Formula; System; Method; Remark; Result
α-quartz SiO2(0001) with 9.7 geminal silanols per nm²; "C atom (in C12H33N4Zr; bonded to 2 H, N and C; C-N 1.45 Å, C-C 1.53 Å; one of 3 alike) of reacted Zr(NEtMe)4 (turned into C12H33N4Zr (with H from the slab, on O)), coverage 0.70 per nm²"; r2SCAN ΔSCF on r2SCAN+rVV10 geometries; "not checked against measurements; other products may be lower"; "core-level C 1s binding-energy shift (relative to C bonded to 2 H, N and C in gaseous Zr(NEtMe)4) -0.09 eV; initial-state part of the C 1s shift (relative to C bonded to 2 H, N and C in gaseous Zr(NEtMe)4) 0.50 eV; final-state (screening) part of the C 1s shift (relative to C bonded to 2 H, N and C in gaseous Zr(NEtMe)4) -0.59 eV"
bare (0001) surface of α-Al₂O₃; "C atom (in C5H5; bonded to H and 2 C; one of 4 alike) of reacted ZrCp(NMe2)3 (split into C6H18N3Zr (on Al and O) and C5H5 (on Al)), coverage 0.73 per nm²"; HSE06 ΔSCF on r2SCAN+rVV10 geometries; "not checked against measurements; other products may be lower"; core-level C 1s binding-energy shift (relative to C bonded to H, 2 C and Zr in gaseous ZrCp(NMe2)3) -1.81 eV